Computed values

compound & symmetry & method & remark & calculated E_gap [eV] \\
\hline
RbAgZrBr6 & P-31c, no. 163 & r2SCAN+rVV10 & - & 2.25 \\
Rb3Cu2InF9 & C2/m, no. 12 & hybrid DFT (HSE06) & - & 0.00 \\
TbPO4 & I41/amd & hybrid DFT (HSE06) & 4f levels left out & 7.88 \\
La5AgSn2 & I4/mmm & DFT (r2SCAN) & - & 0.00 \\
Ba3FeSn2O9 & P-3m1, no. 164 & hybrid DFT (HSE06) & - & 0.00 \\
Rb3TlPu2O9 & P-3m1 & hybrid DFT (HSE06) & - & 1.77 \\
ordered Hf0.25Zr0.75O2 & I-42m, no. 121 & GW (G₀W₀@r2SCAN) & - & 6.23 \\
SrCa7Mn5Ti3O22 & P1, no. 1 & hybrid DFT (HSE06) & - & 1.53 \\
Fe3Co3Si2 & R3m, no. 160 & DFT (r2SCAN) & - & 0.00 \\
NaBa3Gd3Si6O20 & Ama2 & hybrid DFT (HSE06) & - & 6.39 \\
BiAlSe2 & R-3m & hybrid DFT (HSE06) & - & 0.00 \\
RbNiH3 & P63/mmc & DFT (r2SCAN) & - & 1.21 \\